SiH3SiHSiH3 adsorbed on Si-terminated C54-TiSi2(111) precovered with 3.9 (Cp) per nm², simulation cell of 1.82 nm² in the surface plane by rev-vdW-DF2 (remark: the layer rearranges into a higher form than its reference, and a lower one may exist; the layer has a lower arrangement that the search missed) => shortest bond from adsorbate Si to surface Si 2.49 Å, shortest Si–Ti bond length between adsorbate and surface 2.58 Å, shortest H–Ti bond length between adsorbate and surface 1.82 Å, longest Si-H bond length in the adsorbate 1.72 Å, max. Si-Si bond length (adsorbate) 2.43 Å